Simulation summary

Formula & Symmetry & Case & Functional & Remark & Result \\
\hline
4H-SiC & - & Si-Ge pair (SiC–GeSi), on a hexagonal Si lattice site and a quasi-cubic C lattice site, total spin moment 1 μB in the +1 charge state and 0 μB in the 0 charge state & DFT-r2SCAN & the same atoms are lower as another defect; such barriers missed their lab check, and real ones can be far lower & classical hole capture barrier at charge 0 from the configuration coordinate diagram 0.03 eV; non-radiative hole-capture barrier by Marcus theory, starting from charge state 0 0.03 eV \\
alpha-Al$_2$O$_3$ & - & As-for-O substitution (AsO), spin magnetic moments of 1 and 0 μB in charge states +4 and +3, respectively & DFT-HSE06 & it has rearranged away from the named sites; an unsure charge correction; such energies were too low in their lab check & E$_{em}$ for electron capture at q = +4 (vertical, if radiative) 3.50 eV; vertical defect-to-conduction-band transition energy, initial charge +3 6.68 eV; E$_{em}$^vert (h⁺ capture, initial q = +3) 1.43 eV; E$_{abs}$ for hole photoemission to the valence band from q = +4 (vertical) 4.61 eV \\
alpha-quartz SiO$_2$ & P3$_2$21 & Zr-C pair (ZrSi–CO), charge +1, spin 1/2, about C1 symmetry, nucleus: Si with 4 O at 1.59 to 1.65 Å, 2.73 Å from the atom with the most spin & DD-PBE0 on HSE06 geometries & a lower, rearranged state exists; the isotropic part lacks core polarization & isotropic HFCC of ²⁹Si -3.43 MHz; anisotropic ²⁹Si hyperfine constant b (A∥ = a + 2b) -1.37 MHz \\
reaction Ru(Me-amd)* → Ru(CH3NC(CH3)NCH2)* + H* on Al/Ru-terminated RuAl(110) & - & Me-amd: N,N'-dimethylacetamidinate & optB88-vdW//rev-vdW-DF2 & this method puts whole depositions too far uphill & ΔE$_{rxn}$ (species adsorbed separately) -0.26 eV \\
amorphous In-Ga-Zn oxide (In:Ga:Zn = 3:1:2) & - & In atom (with a share of the trapped electrons; neighbours O at 2.06, 2.09 and 2.15 Å; nearest metal In at 2.92 Å; 1.46 Å from the defect) at an O vacancy (charge 0; the missing O was bonded to 3 In and 1 Ga; nearest metals In at 1.5 Å, Ga at 1.8 Å, In at 2.3 Å, In at 2.4 Å and Zn at 3.0 Å) & HSE06 on r²SCAN geometries & such values missed their lab check, which had only other elements; a learned potential made the glass; it may ionize in a larger cell & quadrupole coupling constant C_Q of ¹¹⁵In 217 MHz; asymmetry parameter of the nuclear quadrupole interaction 0.49 \\
amorphous In-Ga-Zn oxide (In:Ga:Zn = 1:2:1) & - & Zn atom (neighbours O at 1.93, 1.93, 2.07, 2.09 and 2.26 Å; nearest metal Ga at 2.93 Å; 2.7 Å from the defect) at interstitial H (charge +1; as a hydroxyl; nearest metals In at 2.6 Å, Zn at 2.7 Å, In at 2.8 Å, Zn at 2.9 Å and In at 3.0 Å) & DFT-r2SCAN & such values missed their lab check; a learned potential made the glass & ⁶⁷Zn quadrupole coupling constant (C_Q) -23.3 MHz; asymmetry parameter of the nuclear quadrupole interaction 0.81 \\
bare, unpassivated (111) Cu$_2$O & - & surface Cu atom (bonded to 2 O, and to Cl of the adsorbate; level with the adsorbate-free surface's top heavy atom) beside reacted Si2Cl6 (split into Cl4Si2 (on Cu and O) and 2 × Cl (on Cu)), θ = 0.81 nm⁻² & HSE06 ΔSCF on r²SCAN+rVV10 geometries & its lab check passed, but had no case like this; another termination may be more stable; the surface is metastable, as it has a lower form; other products may be lower; less sure, as electrons probably drifted into a level that the hole pulls down; less sure for a transition metal in a compound & Cu 2p3/2 binding energy shift relative to the substrate peak -0.15 eV \\
ZnInGaO$_4$ & R3m & B-for-Ga substitution (BGa), ordered structure, charge state +2, off-center B, free-carrier scattering neglected, defect concentration 1 × 10²⁰ cm⁻³ & r²SCAN + T-matrix and Boltzmann transport & this method missed its lab check on dopants that give free carriers; the defect's scattering is probably a little low; the real, disordered material conducts heat much less well & average phonon-defect scattering rate at 0.5 THz 0.087 ns⁻¹; average phonon-defect scattering rate at 2 THz 42 ns⁻¹ \\
interstitial O in amorphous In-Ga-Zn oxide (In:Ga:Zn = 1:3:2) & - & charge 0, as a peroxide ion, with O bonded to Ga at 1.88 Å, Zn at 2.05 Å, and O bonded to Zn at 2.13 Å, In at 2.21 Å & DFT-r2SCAN & a learned potential made the glass & internuclear separation of the bonded O–O pair 1.474 Å; wavenumber of the highest harmonic normal mode of the defect in a frozen host 895 cm^-1; Bader charge averaged over those O atoms -0.70 e \\
intermediate in the aqueous cleavage of the Ge-F bond of Ge(OH)3-F by HF with H3O⁺ & - & 3 further explicit waters, etchant at 1 mol/L, its parts already together, associative path; at this point: adduct & ωB97M-V/SMD//B3LYP-D4 & - & Wiberg index of the scissile Ge–F bond to the leaving group 0.51; net atomic charge of the germanium centre from intrinsic atomic orbitals 1.82 e; IAO charge on the leaving F -0.64 e \\
oxygen vacancy with 2 incorporated hydrogen atoms near the interface of amorphous La$_2$O$_3$ on amorphous SiO$_2$ & - & depth in a-La$_2$O$_3$ = 0.5 Å, relative to interface 1 & DFT-r2SCAN & one site in one model; its depth differs with its charge; not checked against measurements & binding energy of 2 H relative to free atoms (positive = bound), in charge state 0 before and after 5.32 eV; energy required to remove 2 H as free atoms, with E$_F$ at the CBM of amorphous La$_2$O$_3$ 5.32 eV \\
monoclinic ZrO$_2$ & P2$_1$/c & Hf-C pair (HfZr–CO), charge +1, spin 1/2, on the O site with 3 Zr at a mean 2.09 Å, about C1 symmetry, nucleus: Zr with 7 O at 2.07 to 2.25 Å, 3.06 Å from the atom with the most spin & DD-PBE0 on HSE06 geometries & - & quadrupole interaction constant eQV_zz/h for zirconium-91 -36.0 MHz; integrated spin magnetization in the atom's Voronoi volume 0.011 electrons \\
Si-N bond breaking by H2O (aqueous, Si3N4 cluster model Si(OH)$_3$-NHSiH$_3$) & - & no extra explicit H2O, [etchant] = 1 M, direct route, no adduct & ωB97M-V/C-PCM//B3LYP-D4 & this method missed its lab check & ΔG of the reactant complex vs. separated reactants (25 °C) 7.5 kJ/mol; Gibbs energy at 25 °C of the activated complex (forming Si···O, breaking Si···N) minus that of the isolated reactants 139.7 kJ/mol; ΔG(separated reactants → product complex) at 25 °C -21.5 kJ/mol \\
amorphous oxide of Ga and Zn in the atomic ratio 1:5 & - & H atom (neighbours Zn at 1.64 Å (which has 3 O), Zn at 1.79 Å (3 O); nearest O at 2.49 and 2.67 Å) at an O vacancy holding one H (charge +1; as H on metal; the missing O was bonded to 5 Zn; nearest metals Zn at 1.9 Å, Zn at 2.3 Å, Zn at 2.3 Å, Zn at 2.4 Å and Zn at 2.7 Å) & HSE06 on r²SCAN geometries & such values missed their lab check, which had only other elements; a learned potential made the glass & ²H NMR quadrupolar coupling parameter C_Q 0.053 MHz; asymmetry parameter of the nuclear quadrupole interaction 0.56 \\
clean C54-TiSi$_2$(001) & - & Cl atom (in C2H6ClSi; bonded to Si, and to Ti of the surface) of reacted SiMe2Cl2 (split into C2H6ClSi (on Si and Ti) and Cl (on Ti)), θ = 0.64 nm⁻² & r²SCAN ΔSCF on r²SCAN+rVV10 geometries & not checked against measurements; the thin slab distorts; the surface is metastable, as it has a lower form; other products may be lower & core-level Cl 2p3/2 binding-energy shift (relative to Cl bonded to Si in gaseous SiMe2Cl2, after adding the adsorbate-free surface's work function) -1.98 eV; initial-state part of the Cl 2p3/2 shift (relative to Cl bonded to Si in gaseous SiMe2Cl2, after adding the adsorbate-free surface's work function) 0.59 eV; final-state (screening) part of the Cl 2p3/2 shift (relative to Cl bonded to Si in gaseous SiMe2Cl2, after adding the adsorbate-free surface's work function) -2.57 eV \\
gas-phase dissociative electron attachment e⁻ + Ge(NH2)(dmamp) → Ge(dmamp) + NH2⁻ & - & dmamp: 1-dimethylamino-2-methyl-2-propoxo & B2GP-PLYP-D3(BJ)//ωB97X-D3(BJ) & not checked against measurements & thermochemical onset at 0 K 2.84 eV \\
the reaction Ni(tmeda)Cl2* → Ni(CH3N(CH2)CH2CH2N(CH3)CH3)Cl2* + H* on Al/Ni-terminated NiAl(110) precovered with 7.3 CH3 per nm² & - & 1.64 nm² cell, tmeda: tetramethylethylenediamine & harmonic transition-state theory on rev-vdW-DF2 & this method missed its lab check on clean surfaces' barriers; may be too fast, as any rise to the separated fragments isn't counted; further bonds break past the saddle & log10 of the forward rate constant in s⁻¹ at 200 °C 0.9; log10 of the forward rate constant in s⁻¹ at 300 °C 3.0; log10 of the forward rate constant in s⁻¹ at 400 °C 4.6 \\
Ni2Si & Pnma & Cu on Si's site & DFT-r2SCAN & not checked against measurements & dissolution energy of Cu with elemental bulk Cu and Si as reference states 1.40 eV \\
reaction MoH2Cp2* → MoH2(cyclo[CCHCHCHCH])(Cp)* + H* on Mo(321) precovered with 10.8 H per nm² & - & 1.67 nm² surface supercell & optB88-vdW//rev-vdW-DF2 & the same calculation in rev-vdW-DF2 missed its lab check on clean surfaces' barriers & transition-state energy relative to the gas-phase reactant -2.21 eV; ΔΔE_TS (covered − clean, each vs. gas phase) 1.53 eV \\
amorphous In-Ga-Zn-O (In:Ga:Zn = 10:1:1) & - & O atom (bonded to 2 In, 1 Ga and 1 Zn; to 1 In, 1 Ga and 1 Zn without the defect; 2.48 Å from the defect) at interstitial H (charge -1; as H on metal; nearest metals Zn at 1.9 Å, Ga at 2.0 Å, In at 2.1 Å, In at 3.1 Å and In at 3.1 Å) & DFT-r2SCAN & not checked against measurements; a learned potential made the glass; usually not the lowest form at this charge; without the cell's charged background, about 0.2 eV higher per unit of positive charge; with the core hole its sign may differ & initial-state O 1s core-level binding energy shift relative to the O average in the defect-free film -0.02 eV; initial-state contribution to the O 1s binding energy shift, referenced to the same atom with no defect present -0.18 eV \\
AlN(10-10) with every surface Al capped by one NH$_2$ and every surface N by one H & - & reaction NH2* + H2O2 → OOH* + NH3 (surface group's replacement), 0.93 nm² surface cell & r²SCAN+rVV10 & - & top of the slab's occupied states referenced to vacuum before the step -5.28 eV; E$_{LUMO}$ − E$_{vac}$ of the slab before reaction -1.14 eV \\
Bi-doped 4H-SiC (P6₃mc, 0.781% of C sites substituted, 3.8×10²⁰ cm⁻³) & - & ordered neutral h-site dopants, 4 Si neighbors, undoped-host lattice (r2SCAN), site sym. 3m, w/o SOC & DFT-r2SCAN & not checked against measurements; another form is close in energy, and other methods may prefer it; its carriers are neither clearly free nor bound & total magnetic moment per dopant 0.45 μ_B; local magnetic moment of Bi 0.00 μ_B; magnetic moment on the atoms neighboring Bi 0.04 μ_B \\
Al/H co-substituted polar orthorhombic ZrO$_2$, Al at 6.25% of the cation sublattice and H at 3.12% of the anion sublattice & - & stress-free, single Zr$_{30}$Al$_2$O$_{62}$H$_2$ special quasirandom structure, collective polarization reversal through the nonpolar tetragonal intermediate & DFT (LDA) & the same calculation in r2SCAN+rVV10 missed its lab check; real films switch at far lower fields & intrinsic coercive field from the maximum slope of the switching path, forward 11.1 MV/cm; intrinsic coercive field from the maximum slope of the switching path, backward 8.0 MV/cm \\
h-BN & P63/mmc & B on N's site next to N on B's site, at the measured lattice, charge 0 & DFT-r2SCAN & the vacancy's electrons may be shared out unevenly & QTAIM charge of a single B atom 3.3 Å away from the defect centre 2.23 e; QTAIM charge of a single B atom 3.4 Å away from the defect centre 2.22 e; QTAIM charge of a single B atom 3.5 Å away from the defect centre 2.22 e \\